The reaction H(surface) + 1/2 Br2(g) → Br(surface) + 1/2 H2(g) on 4H-SiC(0001), with one H on each top Si atom, after replacing 9.2 H per nm² by Br (0.98 nm² cell) was studied in rev-vdW-DF2//r²SCAN+rVV10 (remark: r2SCAN+rVV10 missed its lab check on metals; a rebuilt layer, which a real surface needn't reach; on the hexagonally stacked one of this polytype's two terraces), where its mean reaction energy (from zero up to this coverage) equals -0.75 eV. Within RPBE//r²SCAN+rVV10, the reaction OH(surface) + 1/2 Cl2(g) → Cl(surface) + 1/2 O2(g) + 1/2 H2(g) on half-OH, half-H terminated Ge(100)-(2×1) surface (one of each per dimer, every OH on the same side of the row) with Cl in place of 2.3 OH per nm² (1.28 nm² slab cell) (remark: r2SCAN+rVV10 missed its lab check on metals) is found to have a mean reaction energy (from zero up to this coverage) of 0.90 eV. Within RPBE//r²SCAN+rVV10, the reaction H(surface) + HI(g) → I(surface) + H2(g) on H-terminated Si(110) (one H per top Si atom) with 7.2 H per nm² replaced by I (1.25 nm² slab cell) (remark: r2SCAN+rVV10 missed its lab check on metals; a rebuilt layer, which a real surface needn't reach) is found to have a mean reaction energy (from zero up to this coverage) of -0.24 eV and a mean reaction energy (from 4.8 per nm² up to this coverage) of -0.09 eV.